Sn₃Pd₈ (C2/m) | DFT (r2SCAN) | mean distance from Pd to its 12 nearest neighbours 2.846 Å
W₂SrBaO₈ (I-4) | DFT-PBEsol | hole mass (harmonic mean over directions) 2.561 m_e | shear modulus (Hill average) 28.32 GPa | Young's modulus (Hill average) 74.40 GPa | highest zone-centre vibration of the computed cell 916.9 cm⁻¹ | energy of mixing from BaWO4 and SrWO4 in the I41/a structure 8.141 meV/atom | Poisson's ratio (Hill average) 0.313
(100) stannite HgCu₂GeTe₄ surface, 15.3 Å film | SevenNet-l3i5 (machine-learned potential) | surface energy 0.34 J/m2
Ge₄Sb₄S₅Te₅ (P1), sulfur-site selenium (Se_S) (site 4 of 5), 1 in 10 | rVV10 | lattice constant a 4.120 Å | lattice constant b 7.093 Å | lattice constant c 17.74 Å | mean distance from the doped site to its 3 nearest neighbours 2.690 Å | change in volume per atom 0.503 %